Simulation summary

compound	space group	functional	formation energy from the elements [eV/atom]
Y5Bi3	Pnma	r2SCAN	-0.87
La4Zn3O9	Pnma	r2SCAN	-2.86